First-principles data

r2SCAN meta-GGA gives SrLaTiMoO6(101) surface in Pmmm, #47 (remark: perhaps lowered by a distortion) a surface energy γ of 1.41 J/m2. r2SCAN meta-GGA predicts that MgZnSe2(110) surface in Pna2_1, #33 has a surface energy γ of 0.42 J/m2. r2SCAN meta-GGA predicts that SrFe2ScAsO3(001) surface in I4mm, #107 (remark: may be polar) has a surface energy γ of 1.09 J/m2. r²SCAN+U gives the (101) surface of Ni4Nb2O9 in Pbcn a surface energy γ of 1.37 J/m2. r2SCAN meta-GGA predicts that NbBeB(10-12) surface in P-6m2, #187 has a surface energy γ of 3.68 J/m2. r2SCAN meta-GGA gives monoclinic germania(111) surface a surface energy γ of 1.36 J/m2. r2SCAN meta-GGA predicts that the (100) surface of Co20Ni3B6 in Fm-3m has a surface energy γ of 2.67 J/m2. r2SCAN meta-GGA gives ScMo2Re2C4(01-13) surface in P-3m1, #164 a surface energy γ of 2.69 J/m2. DFT (PBEsol) predicts that the (11-20) surface of Co8AlSi4 in R-3m has a surface energy γ of 2.01 J/m2. r2SCAN meta-GGA gives rubidium metaphosphate(001) surface in P1, #1 a surface energy γ of 0.21 J/m2. r2SCAN meta-GGA predicts that SrRu2O6(10-11) surface in P-31m, #162 has a surface energy γ of 0.87 J/m2. r2SCAN meta-GGA gives Ba2Sr2MnFeTaWO12(120) surface in P-4, #81 a surface energy γ of 1.12 J/m2.